fluorinated monoclinic HfO2(001), with 7.6 bridging F per nm², surface Hf atom (bonded to 4 O, 2 F and H, and to C of the adsorbate; 1.0 Å below the adsorbate-free surface's top heavy atom) beside intact adsorbed ZnEt2, coverage 0.95 per nm²; HSE06 ΔSCF on r²SCAN+rVV10 geometries (remark: its lab check passed, but had no case like this; one of several forms of this termination; the surface is metastable, as it has a lower form; its calibration, in a metal, may not carry over; less sure for a transition metal in a compound); Hf 4f7/2 core ionization energy (relative to the vacuum level of the surface with no adsorbate, calibrated using one experimental peak): 22.80 eV